compound, symmetry, method, result
CsAgYCl5, C2/c, r2SCAN+rVV10, mean energy of the filled chlorine 3p states measured from the valence band edge -2.26 eV
Tl5AuBr8, I-4, r2SCAN+rVV10, mean energy of the filled bromine 4p states measured from the valence band edge -2.14 eV
ThCr2Si2-type TlCo2Se2, -, DFT-r2SCAN, mean energy of the filled selenium 4p states measured from the valence band edge -4.09 eV
Al2S2IBr, Cm, r2SCAN+rVV10, mean energy of the filled bromine 4p states measured from the valence band edge -2.77 eV
Rb2LiGeBr5, Cmc21, r2SCAN+rVV10, mean energy of the filled bromine 4p states measured from the valence band edge -1.64 eV
K3Tl3CdI8, R-3m, r2SCAN+rVV10, mean energy of the filled cadmium 4d states measured from the valence band edge -7.85 eV; per-atom electron population of the occupied I(5p) states 5.5; mean energy of the filled iodine 5p states measured from the valence band edge -1.35 eV
KTlSn2Br6, R3, r2SCAN+rVV10, mean energy of the filled tin 5s states measured from the valence band edge -5.03 eV; per-atom electron population of the occupied Sn(5p) states 1.5; per-atom electron population of the occupied Br(4p) states 5.4; mean energy of the filled bromine 4p states measured from the valence band edge -2.19 eV
AuGa5Te8, P-42m, r2SCAN+rVV10, mean energy of the filled tellurium 5s states measured from the valence band edge -11.54 eV; per-atom electron population of the occupied Te(5p) states 4.2; mean energy of the filled tellurium 5p states measured from the valence band edge -3.12 eV
K6InS4Cl, P6_3mc, r2SCAN+rVV10, mean energy of the filled sulfur 3p states measured from the valence band edge -0.66 eV; per-atom electron population of the occupied Cl(3p) states 5.8; mean energy of the filled chlorine 3p states measured from the valence band edge -1.93 eV
AgGe2AsS6, C2/c, DFT-r2SCAN, mean energy of the filled arsenic 4s states measured from the valence band edge -10.50 eV; per-atom electron population of the occupied As(4p) states 2.6; per-atom electron population of the occupied S(3p) states 4.5; mean energy of the filled sulfur 3p states measured from the valence band edge -3.08 eV
Rb3NpSe4, P2/c, r2SCAN+rVV10, mean energy of the filled selenium 4p states measured from the valence band edge -1.29 eV
K2La2SnS6, C2/m, r2SCAN+rVV10, mean energy of the filled tin 5s states measured from the valence band edge -7.00 eV; per-atom electron population of the occupied Sn(5p) states 1.9; per-atom electron population of the occupied S(3p) states 4.8; mean energy of the filled sulfur 3p states measured from the valence band edge -1.11 eV